Simulation summary

1. Ga1 N1, fluorine interstitial paired with tin at the gallium position, charge 0, Cs symmetry, local vibrational mode: the 4th highest of 6, mainly a stretch of Sn-F, in a phonon gap: DFT (r2SCAN) kinetic energy distribution (KED) fraction for the F atom in the defect 0.67, squared amplitude of the normalised mass-weighted eigenvector on one N atom at a distance of 2.29 Å from the defect F 0.05, squared amplitude of the normalised mass-weighted eigenvector on one N atom at a distance of 2.30 Å from the defect F 0.04, fraction of the mode's kinetic energy on a Sn atom 2.04 Å from the defect's F atom 0.04, squared amplitude of the normalised mass-weighted eigenvector on one N atom at a distance of 2.35 Å from the defect F 0.04, squared amplitude of the normalised mass-weighted eigenvector on one N atom at a distance of 2.42 Å from the defect F 0.03
2. 4H-SiC, fluorine interstitial paired with beryllium at the silicon position, 4H polytype, charge -1, C1 symmetry, local vibrational mode: the 2nd highest of 5: DFT (r2SCAN) (remark: may lie within the host's longitudinal optical band) fraction of the mode's kinetic energy on a C atom 1.87 Å from the defect's Be atom 0.36, fraction of the mode's kinetic energy on a C atom 1.84 Å from the defect's Be atom 0.08, kinetic energy distribution (KED) fraction for the Be atom in the defect 0.07, kinetic energy distribution (KED) fraction for the F atom in the defect 0.06, fraction of the mode's kinetic energy on a C atom 1.45 Å from the defect's F atom 0.05, fraction of the mode's kinetic energy on a C atom 1.80 Å from the defect's Be atom 0.03